First-principles data

crystal & space group & functional & remark & energy of mixing ΔE$_{mix}$ (reference states: TlBr and TlCl, both in space group Fm$\bar{3}$m) [meV atom⁻¹] \\
\hline
ordered TlBr$_{0.5}$Cl$_{0.5}$ & P4/mmm & DFT-PBE & doubtful: it includes the strain energy of another functional's geometry & 6.560 \\